Computed values

compound & symmetry & method & result & measured \\
\hline
Th$_3$Sb & I$\bar{4}$ & DFT-r2SCAN & heat of formation -0.5 eV atom⁻¹ & - \\
CaHg$_3$ & Pm$\bar{3}$m & DFT-r2SCAN & volume 25 A^3/atom & - \\
Tl$_2$Pd$_3$AuSe$_6$ & P$\bar{3}$m1 & r2SCAN+rVV10 & total magnetic moment per atom 0.0 μ_B/atom & - \\
KLiS & P4/nmm & DFT (LDA) & TDDFT absorption depth at 30.4 nm 71.4 nm; TDDFT absorption depth at 58.4 nm 16.6 nm; reflectance at a wavelength of 30.4 nm from time-dependent density functional theory 0.42 %; reflectance at a wavelength of 58.4 nm from time-dependent density functional theory 2.7 %; absorption length ratio L$_{abs}$(30.4 nm)/L$_{abs}$(58.4 nm) 4.3 & - \\
NbSbO$_4$ & P$\bar{1}$ & DFT-r2SCAN & heat of formation -2.2 eV atom⁻¹ & - \\
AuAlGeSe$_4$ & Pccm & DFT-r2SCAN & heat of formation -0.5 eV atom⁻¹ & - \\
SrSn$_2$Se$_3$ & P$\bar{3}$m1 & r2SCAN+rVV10 & ρ 5.48 g/cm³; signed distance to the hull of all other phases (positive above) 71 meV per atom; cohesive energy 3.87 eV atom⁻¹ & - \\
antifluorite potassium sulfide & - & an independent-particle absorption spectrum (r2SCAN+rVV10, shifted to HSE06's gap) & optical anisotropy Δn (589 nm) 0.000; real refractive index (589 nm) 1.82; theoretical energy of the absorption threshold above the fundamental gap 0.21 eV & - \\
Pb$_3$WO$_6$ & R3 & DFT-HSE06 & theoretical bandgap energy 3.1 eV & - \\
PaIr$_2$P$_2$ & P$\bar{3}$m1 & DFT-r2SCAN & heat of formation -1.0 eV atom⁻¹ & - \\
La4AgCd3 & Im-3m & DFT-r2SCAN & largest atom-resolved magnetic moment 0.16 Bohr magnetons; net magnetization 0.07 T; spin polarization ratio at the Fermi energy (absolute value) 27 %; energy gain of the FM state over the most stable alternative spin configuration 10 meV per magnetic atom & - \\
MgBe$_2$P$_2$ & P$\bar{3}$m1 & DFT-r2SCAN & high-frequency dielectric constant ε$_∞$ 8.63; frequency of the lowest-lying optic mode at the zone centre 171 cm^-1; highest zone-centre phonon wavenumber with the longitudinal-optical (LO) correction 571 cm^-1; lowest IR-active phonon frequency 203 cm^-1; static birefringence Δn(0) 0.25 & - \\
SrCa$_3$Pd & P4/mmm & DFT-PBEsol & theoretical bandgap energy 0.0 eV & - \\
K$_2$Hg$_6$S$_7$ & P$\bar{4}$2$_1$m & r2SCAN, of the electrons alone & optical refractive index 2.558; n$_{max}$ − n$_{min}$ 0.105 & - \\
SrMg$_2$In$_2$N$_4$ & Cm & DFT-HSE06 & theoretical bandgap energy 1.7 eV & - \\
potassium peroxide & Cmce & r2SCAN+rVV10 & ρ 2.48 g/cm³; signed distance to the hull of all other phases (positive above) -99 meV per atom; cohesive energy 3.11 eV atom⁻¹ & density 2.4 g/cm³ \\